Calculated properties

[optB86b-vdW] SrCu2O2 (#141), +1% uniaxial deformation along [001]: volume per atom = 15 A^3/atom
[r²SCAN+D3(BJ)] NbHfS4 (#187): DOS within ~0.2 eV of E_F = 0.540 states/eV per atom
[SOGGA] InGa3Sb3As (Pmm2), +1.5% uniaxial strain along [100]: strain energy = 1.350 meV per atom, uniaxial stress σ (positive in tension) = 1.000 GPa
[r2SCAN] M'-type yttrium tantalate, +2% (100) biaxial strain, out-of-plane dimension fixed: ⟨d_NN⟩ = 1.986 Å, d_min(Y–first shell) = 2.299 Å, longest Y–X distance (X = first-shell neighbor) = 2.636 Å
[PET-OMAD-S (machine-learned potential)] AgAl3As2Te2 (#115): volume per atom = 26 A^3/atom
[r2SCAN] Al2NP (#160), at the lattice parameters of Ga2NP: lowest optical-branch frequency at the BZ center (negative for an imaginary mode) = 91.67 cm-1
[HSE06] Al5Sb3As2 (#8), (001) in-plane biaxial strain of +1.5%: volume per atom = 27 A^3/atom
[PBEsol] MgSn (#187), at the lattice parameters of InSn (remark: doubtful): mean carrier speed at the Fermi energy = 12.29 10⁵ m/s
[PET-OMat-S (machine-learned potential)] MoV (#221) (remark: without LO-TO splitting): highest optical phonon frequency at Γ = 290 cm-1
[PBEsol] Ti6AuTe2 (#189) (remark: without LO-TO splitting): highest optical phonon frequency at Γ = 292 cm-1
[SevenNet-0+D3(BJ) (machine-learned potential)] WSTe (#160), (0001) in-plane biaxial strain of +1%: strain energy = 1.919 meV per atom, mean in-plane stress (negative in compression) = 1.489 GPa
[r2SCAN] Ag2SnPbBr6 (Cm): average ε_∞ = 4.012, directionally averaged long-wavelength refractive index = 2.003